First-principles data

Within DFT-HSE06, monoclinic CsTaS₄ (space group P2₁, no. 4) is found to have a computed smallest valence-to-conduction band separation at the same k-point of 1.77 eV, a density ρ of 4.23 g/cm3 and an E_compound − E_competing phases of 30 meV atom⁻¹.